Computed values

According to RPBE, an adsorbed Cu monomer on C-modified Co(0001) (¼ ML C) (remark: the added element's arrangement is assumed) has a distance to the nearest Co atom (at the easiest hop's saddle) of 2.40 Å, a height above the clean surface's outermost atom (at the easiest hop's saddle) of 0.94 Å, a Bader charge (at the easiest hop's saddle) of 0.31 e and a magnitude of its Hirshfeld spin moment (at the easiest hop's saddle) of 0.06 μB.